DFT results

[ωB97M-V//r²SCAN+rVV10] amorphous Al2O3 with 7.2 OH per nm², full inhibitor layer of 1,2,4-triazole (bound by triazole + OH* → C2H2N3* + H2O), 1.11 nm² cell, 2.7 molecules per nm² (remark: r2SCAN+rVV10 missed its lab check on layers' densities and losses; another form might fill its gaps; one patch of a glass that a learned potential made; sensitive to the site; some protons have moved; the slab has a lower form): mean reaction energy per molecule = -0.52 eV, reaction energy of putting back the most weakly held molecule = -0.38 eV
[rev-vdW-DF2//r²SCAN+rVV10] bare Ru(0001), full inhibitor layer of CF3C2H4SH (bound by CF3C2H4SH → C3H4SF3* + ½ H2), 1.57 nm² cell, 5.7 molecules per nm² (remark: r2SCAN+rVV10 missed its lab check on layers' densities and losses): mean reaction energy per molecule = -2.07 eV, reaction energy of putting back the most weakly held molecule = -1.68 eV